DFT results

Compound  Case  Method  Remark  Quadrupole coupling C_Q of ¹⁷O [MHz]  Field-gradient asymmetry η
amorphous InGaO_x (In/Ga = 2/1)  O atom (bonded to 3 In and 1 Ga; 2.73 Å from the defect) at an O vacancy with one H 2.8 Å away (charge -1; as H on metal; the missing O was bonded to 2 In and 2 Ga; the metals nearest to the vacant site are In at 1.8 Å, Ga at 1.9 Å, In at 2.2 Å, Ga at 2.5 Å and Ga at 3.6 Å)  DFT-r2SCAN  such values missed their lab check; a learned potential made the glass; metals trap two of the electrons, and in HSE06 such forms are almost never as stable as charge +1; includes a lasting rearrangement of the glass  3.38  0.21